DFT results

tantalum nitride (Ta2N) [P-31m], lithium impurity atoms dissolved, element-rich limits at μ_i = μ_i(pure element) or where a vacancy formation energy reaches zero, other compounds neglected | r²SCAN (remark: not checked against measurements) | activation energy for interstitial diffusion at equilibrium under Ta-rich conditions, referenced to the most stable site 4.91 eV | activation energy for interstitial diffusion at equilibrium under N-rich conditions, referenced to the most stable site 6.46 eV
nickel silicide (NiSi) [Pnma], gold impurity atoms dissolved, element-rich limits at μ_i = μ_i(pure element) or where a vacancy formation energy reaches zero, other compounds neglected | optB86b-vdW on r²SCAN geometries (remark: not checked against measurements) | activation energy for interstitial diffusion at equilibrium under Ni-rich conditions, referenced to the most stable site 3.99 eV | activation energy for interstitial diffusion at equilibrium under Si-rich conditions, referenced to the most stable site 3.70 eV
titanium nitride (Ti2N) [P42/mnm], silicon impurity atoms dissolved, element-rich limits at μ_i = μ_i(pure element) or where a vacancy formation energy reaches zero, other compounds neglected | PBEsol on r²SCAN geometries (remark: not checked against measurements; a lower, disordered structure isn't counted; this route is in doubt) | activation energy for interstitial diffusion at equilibrium under Ti-rich conditions, referenced to the most stable site 1.94 eV | activation energy for interstitial diffusion at equilibrium under N-rich conditions, referenced to the most stable site 2.31 eV
Ti5Si3 [P63/mcm], dissolved Li, rich limits set by the pure elements or spontaneous vacancies, ignoring other compounds | r²SCAN (remark: not checked against measurements) | activation energy for interstitial diffusion at equilibrium under Ti-rich conditions, referenced to the most stable site 0.75 eV | activation energy for interstitial diffusion at equilibrium under Si-rich conditions, referenced to the most stable site 1.95 eV